{"formula": "monoclinic zirconium(IV) oxide", "sg": "P2₁/c", "case": "C-for-Zr substitution, uncharged defect, carbon relaxed away from the ideal site, effectively an interstitial with an adjacent vacancy", "xc": "r2SCAN meta-GGA", "interatomic distance from C to each of its 2 nearest O among the neighbours of C and of its original site [Å]": 1.28, "C–O stretching force constant for the 2 nearest O atoms among the neighbors of C and of its initial site [eV/Å²]": 36.8, "distance r(C–O) to the 3rd nearest of the O atoms adjacent to C or to its site before relaxation [Å]": 1.31, "longitudinal spring constant between carbon and its 3rd nearest oxygen atom among the neighbors of its relaxed and initial positions [eV/Å²]": 29.0, "distance r(C–O) to the 4th nearest O (counting atoms neighbouring C or its site before relaxation) [Å]": 2.58, "longitudinal spring constant between carbon and its 4th nearest oxygen atom among the neighbors of its relaxed and initial positions [eV/Å²]": -0.2}
{"formula": "beta-gallium sesquioxide", "case": "C-for-O substitution, three-coordinate oxygen site adjoining two Ga-centered tetrahedra, defect charge +4, carbon displaced on relaxation, akin to a vacancy-interstitial complex", "xc": "HSE06 hybrid DFT", "closest C···O contact distance among O atoms adjacent to C or to its site before relaxation [Å]": 1.25, "C–O distance for the 2nd nearest O atom among the neighbors of C and of its initial site [Å]": 1.34, "closest C···Ga contact distance among Ga atoms adjacent to C or to its site before relaxation [Å]": 2.07, "C–Ga distance for the 2nd nearest Ga atom among the neighbors of C and of its initial site [Å]": 2.64, "distance r(C–Ga) to the 3rd nearest of the Ga atoms adjacent to C or to its site before relaxation [Å]": 3.71}